First-principles data

Calculations on NbNBr2 (Imm2, no. 44) with r2SCAN+rVV10 yield a density of 4.60 g/cm³, an energy above competing phases of 294 meV/atom and a cohesive energy of 4.40 eV/atom.
With r²SCAN, we obtain for Ba2TbSbO6 (Fm-3m, no. 225) a density of 7.15 g/cm³ and an energy above competing phases of -106 meV/atom.
With r²SCAN, we obtain for InSnF3 (C2/m) a density of 4.61 g/cm³ and a cohesive energy of 3.83 eV/atom.
With r²SCAN, we obtain for BaBiI (P4/nmm, no. 129) a density of 6.61 g/cm³, an energy above competing phases of 8 meV/atom, a cohesive energy of 3.34 eV/atom and a states at Fermi level of 0.16 per eV per atom.
Calculations on CaCu2P2 (I4/mmm, no. 139) with r²SCAN yield a density of 4.90 g/cm³, an energy above competing phases of 20 meV/atom, a cohesive energy of 3.98 eV/atom and a states at Fermi level of 0.25 per eV per atom.
With r²SCAN, we obtain for Ba2CdSi2O7 (P-421m, no. 113) a density of 4.74 g/cm³, an energy above competing phases of -13 meV/atom and a cohesive energy of 5.79 eV/atom.
Calculations on PdNb2O6 (Immm, no. 71) with r²SCAN yield a density of 5.84 g/cm³, an energy above competing phases of 97 meV/atom and a cohesive energy of 6.06 eV/atom.
Calculations on ReZn6 (Fm-3m, no. 225) with r²SCAN yield a density of 9.07 g/cm³, an energy above competing phases of -90 meV/atom, a cohesive energy of 2.44 eV/atom and a states at Fermi level of 0.14 per eV per atom.